[TPSSh] BaHfV2O8 (P-3m1), -1% biaxial strain in the (10-10) plane: calculated band gap = 4.12 eV